Computed values

Crystal, Space group, Case, Functional, Remark, Net moment [μB/atom], measured
KMnVF6, P312, -1% biaxial strain in the (0001) plane, hybrid DFT (HSE06), -, 0.78, -
trigonal Fe2MgSr3O9, "P3m1, no. 156", -, TASK, -, 0.00, -
orthorhombic Au2Cr, "Pnma, no. 62", -, vdW-DF, not the ground state, 1.34, -
orthorhombic UO2Br, "Cmcm, no. 63", "ε_[100] = +1.6%, uniaxial", HSE06+D3(BJ), -, 0.25, -
hexagonal Pd6TiY2, "P6/mmm, no. 191", -, HISS, doubtful, 0.13, -
monoclinic TiCsSe2, "C2/c, no. 15", -1% equibiaxial strain in (100), LAK, -, 0.25, -
tetragonal PbU, "I41/amd, no. 141", -, DFT (r2SCAN), -, 1.52, -
tetragonal Sn2Mn2Lu, "I4/mmm, no. 139", -3% equibiaxial strain in (100), DFT-PBEsol, not the ground state, 0.00, -
hexagonal SnFeU, "P-62m, no. 189", -, DFT (LDA), doubtful, 0.36, -
orthorhombic Fe5B2, "Cmmm, no. 65", -, DFT-PBEsol, -, 1.44, -
Cs2FeF6, P-3m1, spins ferromagnetic, DFT-PBEsol, -, 0.44, -
monoclinic TiMoTe4, "P2/m, no. 10", fixed HfTiTe4 cell, r²SCAN+rVV10, -, 0.36, -
rhombohedral Gd4Rb3CsS8, "R-3m, no. 166", -, hybrid DFT (HSE06), -, 1.75, -
cubic Heusler GaMn3, -, -, HISS, -, 1.01, "GaMn3 (cubic D0_3, Fm-3m): saturation moment per atom = 0.133 μB (film, 300 K, on V-buffered MgO, possible atomic disorder)"
tetragonal Co4Mn2SiGe, "P4/mmm, no. 123", -2% equibiaxial strain in (001), DFT (r2SCAN), -, 1.25, -
trigonal Zn2Cr4CAs, "P-3m1, no. 164", -, DFT (r2SCAN), -, 1.29, -
Eu4Sb2O, I4/mmm, +0.8% biaxial strain in the (001) plane, hybrid DFT (HSE06), -, 4.00, -
orthorhombic ErTeBr, "Pmmn, no. 59", fixed ErSeBr cell, r²SCAN+D3(BJ), -, 0.99, -
orthorhombic Cu3Co, "Cmcm, no. 63", up-up-down-down magnetic structure, PBEsol+SOC, -, 0.00, -
rhombohedral Ga2NiCo4Ir, "R-3m, no. 166", -, DFT (r2SCAN), -, 0.99, -
MnCo2Pb, Fm-3m, -, DFT (r2SCAN), -, 1.39, -
Sr3V2Se7, I4/mmm, at 3 GPa, BEEF-vdW, -, 0.18, -
tetragonal BiU2N2, "I4/mmm, no. 139", +1.6% equibiaxial strain in (001), hybrid DFT (HSE06), -, 0.67, -
orthorhombic CoRh2Y2, "Immm, no. 71", at p = 15 GPa, DFT (r2SCAN), -, 0.37, -